Computed values

interstitial O at the coincident interface between θ-phase CuAl$_2$(001) with Al termination and WC-prototype TaN(0001) with N termination, most stable site, one solute atom per 1.08 nm², matched at 3:15 surface cells, rotated by 15°, TaN strained by 0.1% and -3.7% by r2SCAN (remark: an idealized interface, with no sites tried inside the TaN) → distance from the O solute to the nearest Al atom 1.86 Å, Bader partial charge of the O impurity atom -1.83 e, Voronoi polyhedral volume of the O solute atom 10.3 Å^3